DFT results

r2SCAN with independent particles and G0W0's gap gives K1 P1 S1 Zn2 (space group #107) (gap: G0W0, wavelength: 589, thickness: 500) a spread of the onset of absorption between polarisations of 0.40 eV, an absorption coefficient at 589 nm of 0.00 per μm, a limiting solar efficiency of a film 500 nm thick of 2.4 %, an electronic permittivity by independent particles of 5.59 and a Abbe number of 14.3.
r2SCAN with independent particles and G0W0's gap predicts that Li4 O6 Ti1 Zr1 (space group #5) (gap: G0W0, wavelength: 589, thickness: 500) has a spread of the onset of absorption between polarisations of 0.07 eV, an absorption coefficient at 589 nm of 0.00 per μm, an electronic permittivity by independent particles of 3.86 and a Abbe number of 37.2.
r2SCAN+rVV10 with independent particles and HSE06's gap gives TaI3Br (space group Cm) (gap: HSE06, wavelength: 589, thickness: 500) a spread of the onset of absorption between polarisations of 0.41 eV, an absorption coefficient at 589 nm of 3.25 per μm, a limiting solar efficiency of a film 500 nm thick of 24.4 % and an electronic permittivity by independent particles of 6.77.
r2SCAN with independent particles and HSE06's gap gives O7 S2 Zn1 (space group #4) (gap: HSE06, wavelength: 589, thickness: 500) a spread of the onset of absorption between polarisations of 0.41 eV, an absorption coefficient at 589 nm of 0.00 per μm, a limiting solar efficiency of a film 500 nm thick of 0.0 %, an electronic permittivity by independent particles of 2.54 and a Abbe number of 75.2.
r2SCAN+rVV10 with independent particles and HSE06's gap gives half-Heusler LiZnN (gap: HSE06, wavelength: 589, thickness: 500) a spread of the onset of absorption between polarisations of 0.00 eV, an absorption coefficient at 589 nm of 4.29 per μm, a limiting solar efficiency of a film 500 nm thick of 23.3 % and an electronic permittivity by independent particles of 5.60.
r2SCAN+U with independent particles and HSE06's gap predicts that Fe4 K13 O17 (space group #2) (gap: HSE06, wavelength: 589, thickness: 500) has a spread of the onset of absorption between polarisations of 0.05 eV, an absorption coefficient at 589 nm of 4.12 per μm, a limiting solar efficiency of a film 500 nm thick of 20.9 % and an electronic permittivity by independent particles of 3.32.
r2SCAN+D4 with independent particles and HSE06's gap gives I5 Nb1 Zr1 (space group #2) (gap: HSE06, wavelength: 589, thickness: 500) a spread of the onset of absorption between polarisations of 0.13 eV, an absorption coefficient at 589 nm of 6.26 per μm, a limiting solar efficiency of a film 500 nm thick of 27.1 % and an electronic permittivity by independent particles of 7.45.
r2SCAN with independent particles and r2SCAN's gap predicts that Mg2NiH4 (space group C2/c) (gap: own, wavelength: 589, thickness: 500) has a spread of the onset of absorption between polarisations of 0.24 eV, an absorption coefficient at 589 nm of 0.23 per μm, a limiting solar efficiency of a film 500 nm thick of 16.1 % and an electronic permittivity by independent particles of 6.80.